crystal & system & theory & remark & result \\
\hline
hydroxylated α-Al2O3(0001), with 15.3 bridging OH per nm² & gain peak (mostly the O-H stretch of weakly hydrogen-bonded OH bonded to two Al; the lower in wavenumber of 2 such) in the infrared difference spectrum (after less before, reacting groups only, field normal to the surface, 20 cm-1 line width) of the step Ru(chd)(CO)3 → Ru(chd)(CO)2* + CO (chd = 1,3-cyclohexadiene), 1.4 nm² cell & r2SCAN+rVV10 & not checked against measurements; the product may have lower forms & infrared intensity gained (per cell, as that of one line of the same height) 100 km/mol \\
glassy In2O3 & O atom (bonded to 4 In; 2.56 Å from the defect) at an O vacancy (charge +2; the missing O was bonded to 3 In; nearest metals In at 2.2 Å, In at 2.4 Å, In at 2.6 Å, In at 3.0 Å and In at 3.4 Å) & r2SCAN meta-GGA & not checked against measurements; a learned potential made the glass; without the cell's charged background, about 0.2 eV higher per unit of positive charge; with the core hole its sign may differ & initial-state O 1s binding-energy shift (relative to its element's mean in the defect-free film) 0.08 eV; initial-state O 1s binding-energy shift (relative to the same atom without the defect) 0.35 eV \\
short-circuited metal-insulator-metal stack (metal: Pt(111), insulator: wurtzite AlN(0001)) & 8 cation planes thick, fcc Pt strained to fit the film, abrupt single-domain model, with 1 N added for each outermost cation at its top interface, polarized toward the top interface & r2SCAN+rVV10 & not checked against measurements; an electrode reconstructed & out-of-plane zero-field polarization of the structure in the film's middle (counted from the layered hexagonal structure) 131.9 μC/cm²; electric displacement field in the film's middle 129.2 μC/cm²; out-of-plane strain in the film's middle (relative to the bulk at the same in-plane lattice) -0.3 % \\
α-In2Se3-prototype Al2Se3 bilayer (top layer fourfold side down, bottom layer fourfold side up) sliding from AcBbA BcCaB to AcBbA CaAbC & stacking sequence read from the bottom up, capital letters denote anions & r2SCAN+rVV10 & this method missed its lab check & width of a shear domain wall (Frenkel-Kontorova model) 5.02 nm \\